Task: estimate the optB88-vdW result for CrB-type tantalum monoboride (+1.5% uniaxial strain along [001], other dimensions held).
Answer: theoretical energy band gap 0.00 eV
Experiment gives unstrained TaB (Cmcm) a band gap of 0 eV (a metal, no gap).

Q: What does MACE-MPA-0 (machine-learned potential) give for Sr2PtAu3 [R-3m]?
A: The elastic stiffness coefficient c44 is 23.71 GPa, the ν_H is 0.356, the longitudinal acoustic velocity (polycrystalline average) is 2.783 km s⁻¹, the polycrystalline shear wave velocity is 1.316 km s⁻¹ and the Debye temperature Θ_D from the average sound velocity is 156.3 K.

Q: What does DFT-r2SCAN give for MoSi2-type Ti2Pd [I4/mmm] (-1.5% biaxial strain in the (110) plane)?
A: The out-of-plane strain ε_⊥ for the (110) orientation is 1.376 %.

Q: What does DFT-r2SCAN give for tetragonal HgCdMg2Se4 [I-4, tetragonal]?
A: The hole effective mass m_h* harmonically averaged over directions is 0.386 m_e, the highest Gamma-point phonon wavenumber of the calculated cell is 290.1 cm^-1 and the ΔE_mix vs. I-42d MgHgSe2 and I-42d MgCdSe2 is 0.399 meV per atom.